Q: What does r2SCAN+U give for NiPd2F6 in P2_1/c?
A: The calculated band gap is 0.7 eV.